{"formula": "K3CmO3", "sg": "Imma", "xc": "DFT-r2SCAN", "Cm spin moment magnitude (with SOC) [μ_B]": 5.88}